* SbC2N2F5 (space group #63): r2SCAN+rVV10 average volume per atom 15.8 Å3/atom
* BiCuI4 (space group #91): r2SCAN+rVV10 formation energy from the elements -0.37 eV/atom
* NbNi2 (space group #71): revTPSS formation energy from the elements -0.23 eV/atom
* RbMoS2 (space group #11): r2SCANh average volume per atom 22.9 Å3/atom
* KPtBi (space group #63): r2SCAN+rVV10 modulus of rigidity 12 GPa, E 32 GPa
* Li4CdGe2TeSe6 (space group #5): the study of doping limits (r2SCAN, against HSE06's band edges) depth of the n-type pinning level below the bottom of the conduction band 0.97 eV, p-type dopability limit above the valence band edge 0.97 eV, lower of the two doping limits, each measured into the gap from its band edge 0.97 eV
* BaCaH4 (space group P21/c): r²SCAN modulus of rigidity 20 GPa, E 49 GPa
* Fe2Ga(1 0 0) surface (space group #123): r²SCAN surface energy σ 1.89 J/m2